Simulation summary

When monoclinic ordered In0.5Ga0.1Al0.4P0.4As0.6 (space group Pm, No. 6) is calculated with WC (remark: doubtful: it includes the strain energy of another functional's geometry), the Ga3Al2P2As3–In3Al2P2As3 mixing energy (Cm endmembers as reference) is -1.430 meV per atom.